Ta at the Ti position in tetragonal GeNiTi (P4/nmm) (1 out of 8) was studied in r2SCAN, where its lattice constant a equals 3.671 angstrom, its unit-cell edge length c equals 6.219 angstrom, its mean dopant-site bond length (CN = 9) equals 2.690 angstrom and its volume change per atom equals 0.293 %.